Calculated properties

otherwise H-covered Si0.5Ge0.5(001)-2×1, strained to the lattice of Si (−2.0%), reaction Ge2H6(g) → GeH3* + GeH3* (dissociative adsorption) at the two atoms of one dimer (bare Si and bare Si), 2.36 nm² cell by HSE06-D3(BJ)//r²SCAN+rVV10 (remark: not checked against measurements; one random arrangement of the alloy) -> adsorption energy before reaction (negative if bound) -0.71 eV, reaction energy (from the separated reactants to the product) -2.85 eV
H-terminated Si(110) (one H per surface Si atom), etch step (*Si)(*SiH)2Si(OH) + H2O(g) → (*Si)(*SiH)Si(OH)2 + *SiH2 (H2O breaking the Si-Si chain bond), 1.25 nm² cell by RPBE//r²SCAN+rVV10 (remark: not checked against measurements) -> adsorption energy before reaction (negative if bound) -0.12 eV, reaction energy (from the separated reactants to the product) 0.95 eV, reaction energy (from the separated reactants to the product, at the best site found) 0.83 eV
tetragonal SrTiO₃(001) (clean, TiO₂-terminated), etch step CH3Cl(g) → CH3 (on 1 O) + Cl (on 1 Ti) (CH3Cl breaking its C-Cl bond), 1.21 nm² cell by ωB97M-V//r²SCAN+rVV10 (remark: not checked against measurements) -> adsorption energy before reaction (negative if bound) -0.67 eV, reaction energy (from the separated reactants to the product) -1.53 eV
clean Ge(001)-(2×1), reaction BCl3(g) → BCl2* + Cl* (dissociative adsorption; the two halves go to neighbouring atoms of two dimers in one row) at whichever two nearby dimer atoms give the lowest path (bare Ge and bare Ge), 2.56 nm² cell by rev-vdW-DF2//r²SCAN+rVV10 (remark: not checked against measurements) -> adsorption energy before reaction (negative if bound) -0.81 eV, reaction energy (from the separated reactants to the product) -1.01 eV
SiO₂(101) surface (α-cristobalite) bearing 4.9 OH/nm² as single silanols, reaction O-AlMe(OiPr)* + NH3 → O-Al(NH2)(OiPr)* + CH4 (co-reactant's ligand exchange; following O-H* + AlMe2(OiPr) → O-AlMe(OiPr)* + CH4; the grafted Al is bonded to one O and one OH of the surface), 1.63 nm² cell by rev-vdW-DF2//r²SCAN+rVV10 (remark: not checked against measurements) -> adsorption energy before reaction (negative if bound) -0.80 eV, reaction energy (from the separated reactants to the separated products) -0.67 eV, reaction energy (from the separated reactants to the separated products, at the best site found) -0.87 eV, reaction energy (from the separated reactants to the adsorbed products, before desorption) -0.81 eV, desorption energy of the gaseous product 0.14 eV
bare α-MoO3(010), ligand transfer O* + COF2 → O-COF* + F*, which hands F to a top Mo atom (originally bonded to 6 O), 1.29 nm² cell by RPBE//r²SCAN+rVV10 (remark: not checked against measurements; the slab may be too thin) -> adsorption energy before reaction (negative if bound) 0.28 eV, reaction energy (from the separated reactants to the product) 1.06 eV, reaction energy (from the separated reactants to the product, at the best site found) 1.06 eV
hydroxylated rutile-SnO₂(110) carrying 4.7 terminal OH nm⁻² and 4.7 bridging OH nm⁻², reaction O-H* + GaMe3 → O-GaMe2* + CH4 (first ligand exchange), 1.29 nm² cell by HSE06-D3(BJ)//r²SCAN+rVV10 (remark: not checked against measurements; sensitive to the slab's thickness) -> adsorption energy before reaction (negative if bound) -0.89 eV, reaction energy (from the separated reactants to the separated products) -2.06 eV, reaction energy (from the separated reactants to the adsorbed products, before desorption) -2.28 eV, desorption energy of the gaseous product 0.22 eV
bare wurtzite ZnO(10-10), etch step CH3F(g) → CH3 (on 1 O) + F (on 2 Zn) (CH3F breaking its C-F bond), 1.34 nm² cell by RPBE//r²SCAN+rVV10 (remark: not checked against measurements) -> adsorption energy before reaction (negative if bound) -0.03 eV, reaction energy (from the separated reactants to the product) -0.84 eV
β-Si₃N₄(101̄0) (NH₂: 4.5 nm⁻², NH: 4.5 nm⁻²), etch step (*N)3Si(OH) + H2O(g) → (*N)2Si(OH)2 + *NH (H2O breaking the Si-N back bond), 1.32 nm² cell by RPBE//r²SCAN+rVV10 (remark: not checked against measurements) -> adsorption energy before reaction (negative if bound) -0.20 eV, reaction energy (from the separated reactants to the product, at the best site found) 0.18 eV
InP(100)-(2×2), ending in P dimers with one H each, etch step *In + *PH2 + HF(g) → *In-F + PH3(g) (HF turning PH2 into PH3; once the site has reacted with 1 HF), 1.39 nm² cell by HSE06-D3(BJ)//r²SCAN+rVV10 (remark: not checked against measurements) -> adsorption energy before reaction (negative if bound) -0.50 eV
chlorinated rutile TiO2(110), with 2.6 terminal Cl and 2.6 bridging Cl per nm², etch step *TiCl + HCl(g) → *TiCl-Cl + H (on 1 O) (HCl splitting its H-Cl bond), 1.15 nm² cell by RPBE//r²SCAN+rVV10 (remark: not checked against measurements; includes the strain of a crowded layer; sensitive to the slab's thickness) -> adsorption energy before reaction (negative if bound) 0.17 eV
MgF₂ surface with (110) orientation, ligand transfer F* + HCl → Cl* + HF, which hands Cl to a top Mg atom (originally bonded to 5 F), 1.58 nm² cell by r²SCAN+rVV10 (remark: not checked against measurements) -> adsorption energy before reaction (negative if bound) -0.90 eV
unpassivated clean GaAs(110) surface, reaction Zn(CH3)2(g) → ZnCH3* + CH3* (dissociative adsorption; ZnCH3 goes to the As atom and CH3 to the Ga atom) at two top atoms that surface each other across a trough (bare Ga and bare As), 1.35 nm² cell by HSE06-D3(BJ)//r²SCAN+rVV10 (remark: not checked against measurements) -> adsorption energy before reaction (negative if bound) -0.82 eV, reaction energy (from the separated reactants to the product) -1.04 eV
amorphous InGaZnO4 with 6.9 OH per nm², etch step HF(g) → F (on 1 In) + H (on 1 O) (HF splitting its H-F bond, starting over Zn and O), 1.16 nm² cell by r²SCAN+rVV10 (remark: not checked against measurements; one patch of a glass that a learned potential made; the surface is metastable, as it has a lower form) -> adsorption energy before reaction (negative if bound) -0.82 eV, reaction energy (from the separated reactants to the product) -0.89 eV
amorphous HfO₂ (6.7 OH/nm²), etch step HF(g) → F (on 1 Hf) + H (on 1 O) (HF splitting its H-F bond, starting over Hf and O), 1.19 nm² cell by r²SCAN+rVV10 (remark: not checked against measurements; one patch of a glass that a learned potential made) -> adsorption energy before reaction (negative if bound) -0.88 eV, reaction energy (from the separated reactants to the product) -1.10 eV
H-covered In0.25Ga0.75N(0001)-2×2 with N adatoms, reaction Mg(C5H5)2(g) + H* → MgC5H5* + C5H6(g) (exchange with a surface group; the molecule's C atom bonds to the surface group's H atom, and the rest of the molecule stays on the surface) at a surface N adatom, 1.11 nm² cell by HSE06-D3(BJ)//r²SCAN+rVV10 (remark: not checked against measurements; one random arrangement of the alloy) -> adsorption energy before reaction (negative if bound) -1.81 eV, reaction energy (from the separated reactants to the separated products) 0.58 eV, reaction energy (from the separated reactants to the adsorbed products, before desorption) -0.26 eV, desorption energy of the gaseous product 0.84 eV
4H-polytype SiC(112̄0) covered by H, reaction SiCl2(g) + H* → SiHCl2* (insertion in a surface bond) at a surface Si atom, 1.07 nm² cell by ωB97M-V//r²SCAN+rVV10 (remark: not checked against measurements) -> adsorption energy before reaction (negative if bound) -0.52 eV, reaction energy (from the separated reactants to the product) -1.45 eV
GaN(0001), with OH on three in four of the top Ga atoms and H2O on the rest, reaction O-H* + Hf(NMe2)4 → O-Hf(NMe2)3* + HNMe2 (first ligand exchange), 1.05 nm² cell by r²SCAN+rVV10 (remark: not checked against measurements; the polar slab has an unscreened field) -> adsorption energy before reaction (negative if bound) -1.17 eV
α-phase Al₂O₃(0001) surface after hydroxylation, with an areal density of bridging OH of 15.3 nm⁻², reaction O-H* + Si(OEt)4 → O-Si(OEt)3* + EtOH (first ligand exchange), 1.37 nm² cell by HSE06-D3(BJ)//r²SCAN+rVV10 (remark: not checked against measurements) -> adsorption energy before reaction (negative if bound) -1.17 eV, reaction energy (from the separated reactants to the separated products) -0.85 eV, reaction energy (from the separated reactants to the separated products, at the best site found) -1.02 eV, reaction energy (from the separated reactants to the adsorbed products, before desorption) -1.69 eV, desorption energy of the gaseous product 0.84 eV